DFT results

With rev-vdW-DF2//r2SCAN+rVV10, we obtain for tetrakis(dimethylamido)molybdenum adsorbed on NH2/NH-terminated amorphous Si3N4 (4.3 NH2/nm², 4.3 NH/nm²) (1.16 nm² periodic slab model) (remark: not checked against measurements; one patch of a glass that a learned potential made; the reference surface relaxed to a lower form; the slab has a lower form) an adsorption energy for molecular (undissociated) adsorption, negative if favourable of -0.71 eV.

Calculations on the reaction Si-H* + aniline → Si-NHPh* + H2 on (0001)-oriented 4H-SiC whose topmost Si atoms each carry one chemisorbed H (lateral cell area 0.98 nm², under 10 Pa of gas) with transition-state theory on ωB97M-V//r2SCAN+rVV10 (remark: r2SCAN+rVV10 missed its lab check on sticking probabilities; on the hexagonally stacked one of this polytype's two terraces) yield an Arrhenius activation energy referenced to the adsorbed state at 250 °C of 2.08 eV, a log10 of the rate constant from the adsorbed state in s⁻¹ at 250 °C of -8.7, a lg(k_rev/s⁻¹), T = 250 °C of -11.1 and a decadic logarithm of the reaction probability per incident molecule at 250 °C of -20.7.

With DFT (r2SCAN), we obtain for magnesium at the symmetric [1-10] tilt boundary Σ3 (112) of fcc copper (replacing Cu, 6.39 solute atoms per nm²) (remark: the solute changed the boundary's structure) a nearest-neighbor Mg-Cu distance (shortest) of 2.51 angstrom, a nearest-neighbor Mg-Mg distance (shortest) of 2.53 angstrom, a QTAIM (Bader) atomic charge of the Mg solute of 1.53 e and a solute-induced expansion normal to the boundary (relative to the clean boundary) of 0.27 angstrom.

With PBEsol + Boltzmann transport with a constant mean free path, we obtain for hexagonal YZnAl in P6_3/mmc (crystal structure from r2SCAN) (remark: not checked against measurements) an orbital contribution to the transverse MR ratio (3-axis avg., B·λ = 100 T·nm) of 2.9 %, an orbital contribution to the transverse MR ratio (3-axis avg., B·λ = 1000 T·nm) of 62 %, an orbital LMR at B × MFP = 100 T nm (mean of three axes) of 1.4 % and an orbital LMR at B × MFP = 1000 T nm (mean of three axes) of 25 %.

With r2SCAN+rVV10, we obtain for W on B's site in free-standing monolayer h-BN a charge state with the lowest formation energy at midgap E_F of 0.00 e.

With HSE06-D3(BJ)//r2SCAN+rVV10, we obtain for the reaction SiH2Cl2(g) → SiHCl2* + H* (dissociative adsorption) at two neighbouring rebonded atoms at a step's foot (bare Si and bare Si) on clean Si(001)-2×1 with rebonded SB steps (4.73 nm² cell) (remark: r2SCAN+rVV10 missed its lab check on barriers; the steps were kept buckled, though a level form with spins is lower in some methods) an energy barrier measured from the adsorbed state of 0.21 eV, an apparent activation energy (TS relative to the separated reactants) of -0.63 eV and an overall energy barrier (largest rise from any state to a later one) of 0.21 eV.

With DFT (r2SCAN), we obtain for substitutional tin on the arsenic site in CuAu-I GaAlAs2 (atomically ordered alloy) an unpaired-electron count n_unp at a net charge of 0 of 1 and an unpaired-electron count n_unp at a net charge of -1 of 0.0.

With one-shot HSE06 on r2SCAN+rVV10 orbitals and geometries, we obtain for a free-standing (100) slab of tetragonal (P42/nmc) ZrO2 with 7 cation layers (bare slab, Miller indices for a 3.6 × 3.6 × 5.2 Å cell) (remark: not checked against measurements; the k-mesh can miss a band edge) an energy from the valence band maximum to the vacuum level (average of both surfaces) of 6.44 eV, a mean electron affinity of the two faces of 1.44 eV and a calculated band gap (counting any surface states) of 5.0 eV.

With r2SCAN+rVV10, we obtain for the etch step (*O)3SiF + NH3(g) → (*O)2SiF(NH2) + *OH (NH3 breaking the Si-O back bond) on noncrystalline SiO2 surface with 4.1 OH per 100 Å² (site: Si, initial bonds: F 1.58 Å, O 1.60 Å, O 1.61 Å, O 1.63 Å, bond broken: 1.61 Å, cell area: 1.45 nm²) (remark: one patch of a glass that a learned potential made; one site of one small amorphous model; the reference surface relaxed to a lower form; the surface is metastable, as it has a lower form) a d(Si–N) of the new bond in the product of 1.72 angstrom and a d(O–H) of the new bond in the product of 1.01 angstrom.

Calculations on the surface reaction NH3_ads → NH2_ads + H_ads on Ru(10-15) with 8.9 × 10¹⁴ cm⁻² of preadsorbed O (periodic surface cell of 1.35 square nanometres) with harmonic transition-state theory on RPBE//rev-vdW-DF2 (remark: the layer rearranges into a higher form than its reference, and a lower one may exist; the barrier may be too high, as the path starts above the reactants' lowest state; the search may have missed a lower arrangement of the layer) yield a log₁₀ of the forward rate constant k_f (s⁻¹) at 200 °C of -1.6, a log₁₀ of the forward rate constant k_f (s⁻¹) at 300 °C of 1.0, a log₁₀ of the forward rate constant k_f (s⁻¹) at 400 °C of 2.8 and a log10 of the reverse rate constant in s⁻¹ at 300 °C, per site at unit coverages of 3.6.

With r2SCAN+rVV10 on r2SCAN geometries, we obtain for an interstitial La in organosilicate glass (SiCOH) where methyl groups number one-third of the Si atoms (q = +1, E_F = E_g/2 above the VBM, average of the lowest-energy sites of all cells) (remark: not checked against measurements; the glass is a bond-switching model) a solution energy with respect to elemental bulk La of -1.45 eV and an incorporation energy relative to an isolated La atom of -5.66 eV.

With r2SCAN with spin–orbit coupling, we obtain for tetragonal Pt5SiSb in P4/mmm (crystal structure from r2SCAN) an areal ballistic conductance for transport normal to the (001) plane of 0.535 ×10¹⁵ S/m², an areal ballistic conductance for transport normal to the (100) plane of 0.341 ×10¹⁵ S/m², an areal ballistic conductance for transport normal to the (110) plane of 0.380 ×10¹⁵ S/m², an areal ballistic conductance for transport normal to the (101) plane of 0.424 ×10¹⁵ S/m² and an areal ballistic conductance for transport normal to the (111) plane of 0.409 ×10¹⁵ S/m².